Na₂Ba₄Ru₂O₁₁ (space group Amm2) by r²SCAN shifted to the HSE06 gap -> refractive index at long wavelengths 2.28, electronic permittivity 5.21, refractive index at 589 nm 2.43, birefringence at long wavelengths 0.128, birefringence at 589 nm 0.174, onset of direct absorption at 1 per μm 1.35 eV
KVO₂(IO₃)₂ (space group P2₁/c) by r²SCAN shifted to the HSE06 gap -> refractive index at long wavelengths 1.97, electronic permittivity 3.87, refractive index at 589 nm 2.02, birefringence at long wavelengths 0.064, birefringence at 589 nm 0.069, Abbe number 24
CH₂O₂·HF (space group Pnma) by r²SCAN+rVV10 shifted to the HSE06 gap -> refractive index at long wavelengths 1.47, electronic permittivity 2.17, refractive index at 589 nm 1.48, birefringence at long wavelengths 0.213, birefringence at 589 nm 0.221, Abbe number 74
Zn2FeCr3O8 (space group R-3m) by r²SCAN+U shifted to the HSE06 gap -> refractive index at long wavelengths 2.11, electronic permittivity 4.44, refractive index at 589 nm 2.17, birefringence at long wavelengths 0.008, birefringence at 589 nm 0.014, Abbe number 23